First-principles data

1. hydroxylated monoclinic HfO2(-111) (2.3 terminal OH and 2.3 bridging OH per nm²) with adsorbed GeCl4, molecular adsorption, coverage 0.76 nm⁻²: rev-vdW-DF2//r2SCAN+rVV10 (remark: not checked against measurements; at best metastable, as a reacted form is lower in r2SCAN+rVV10) adsorption energy (negative if bound) -1.11 eV
2. H2O2 adsorbed on β-Si3N4(0001) with 6.0 F and 6.0 NH per nm², coverage 0.67 per nm², intact: HSE06-D3//r2SCAN+rVV10 (remark: not checked against measurements) adsorption energy (negative if bound) -0.49 eV
3. atomic F adsorbed on 4H-SiC(0001), with one H on each top Si atom, adsorbate surface density 1.02 × 10¹⁸ m⁻²: HSE06-D3//r2SCAN+rVV10 (remark: not checked against measurements; at best metastable, as a reacted form is lower in r2SCAN+rVV10; a bond of the surface opens) adsorption energy (negative if bound) -1.83 eV, adsorption energy (against half a free F2 molecule) -1.06 eV
4. adsorbed H2O on Al-terminated RuAl(100): RPBE//rev-vdW-DF2 (remark: the same calculation in rev-vdW-DF2 missed its lab check) adsorption energy (negative if bound) -0.29 eV
5. SiO adsorbed on Mo/Si-terminated tetragonal MoSi2(110): r2SCAN+rVV10//rev-vdW-DF2 (remark: the same calculation in rev-vdW-DF2 missed its lab check) adsorption energy (negative if bound) -2.69 eV, formation energy (against H2O(g), SiH4(g) and H2(g)) -0.93 eV
6. atomic H adsorbed on bare β-Ga2O3(010), coverage 0.73 per nm²: r2SCAN+rVV10 (remark: not checked against measurements; a self-trapped state could be lower; the gap nearly closes, so it's sensitive to the cell and method; the surface is metastable, as it has a lower form) adsorption energy (negative if bound) -2.49 eV, adsorption energy (against half a free H2 molecule) -0.15 eV
7. Y(EtCp)3 adsorbed on bare Cu(111), molecular adsorption, coverage 0.67 nm⁻²: rev-vdW-DF2 (remark: the same calculation in r2SCAN+rVV10 missed its lab check) adsorption energy (negative if bound) -1.24 eV
8. MeNCH2 adsorbed on hydroxylated α-Al2O3(0001), with 15.3 bridging OH per nm², coverage 0.73 per nm², intact: ωB97M-V//r2SCAN+rVV10 (remark: not checked against measurements) adsorption energy (negative if bound) -0.52 eV
9. BuSH adsorbed on Si(111), with one H on each top Si atom, coverage 0.87 per nm², intact: r2SCAN+rVV10 (remark: not checked against measurements) adsorption energy (negative if bound) -0.33 eV
10. 1,3-dimethylimidazol-2-ylidene adsorbed on TiN(111), with a full layer of O in the places of the next N, and H on one O in three, molecular adsorption, coverage 1.08 nm⁻²: r2SCAN+rVV10 (remark: not checked against measurements; the search probably missed a loosely bound state; an idealized termination; at best metastable, as a reacted form is lower in r2SCAN+rVV10; a bond of the surface opens) adsorption energy (negative if bound) 1.15 eV
11. HCHO/δ-Ni2Si(100) (Ni-terminated, axes b < a < c): rev-vdW-DF2 (remark: this method missed its lab check) adsorption energy (negative if bound) -1.08 eV, formation energy (against CH4(g), H2O(g) and H2(g)) 1.26 eV
12. CO adsorbed on amorphous SiO2 with 4.1 OH per nm², coverage 0.69 per nm², intact: CCSD(T)-corrected RPA+rSE//r2SCAN+rVV10 (remark: this method missed its lab check; one small patch, and a learned potential made the glass; the surface is metastable, as it has a lower form) adsorption energy (negative if bound) -0.28 eV